Simulation summary

## Ca2AuGa5 (space group Cmcm, orthorhombic)
r2SCAN meta-GGA results
bulk modulus B_0: 63 GPa